crystal; symmetry; system; functional; phonon frequency below which 50% of the heat is carried for a grain size of 100 nm [cm^-1]; phonon frequency below which 90% of the heat is carried for a grain size of 100 nm [cm^-1]
CoAl2O4 spinel; -; at 300 K; r²SCAN+U; 142; 363
CaMgGeO4 olivine; -; at 300 K; r²SCAN; 88; 215
La2TiS5; Pnma, No. 62; at 300 K; r²SCAN; 58; 153
GaRuO4; P2_1/c, No. 14; at 300 K; r²SCAN; 122; 261
K2VAs2; Ibam, No. 72; at 600 K; r²SCAN+rVV10; 50; 274
r-BS; R-3m; at 600 K; r²SCAN+rVV10; 190; 327
ScInIrO6; P-31c, No. 163; at 300 K; r²SCAN; 80; 219
SrAuO2; C2/m, No. 12; at 600 K; r²SCAN; 64; 365
BiS2; C2/m, No. 12; at 300 K; r²SCAN+rVV10; 39; 176
ullmannite-type IrSbSe; -; at 600 K; r²SCAN; 68; 131
SrAl4S7; Pmn2_1, No. 31; at 600 K; r²SCAN; 109; 438
SrMnO2I; Cmcm; at 600 K; r²SCAN+U; 158; 529
K4CuAgAs2; C2/m; at 300 K; r²SCAN+rVV10; 42; 111
MgTeO4; Cmmm; at 600 K; r²SCAN; 142; 388
Mg6CoMnO8; P4/mmm, No. 123; at 300 K; r²SCAN+U; 160; 361
Li3AlN2; Ia-3, No. 206; at 600 K; r²SCAN; 144; 369